KNaTl2O2 (Cm)
functional: PBEsol
transverse elastic wave velocity in the polycrystal: 1.391 km s⁻¹
Debye temperature from elastic wave velocities: 165.8 K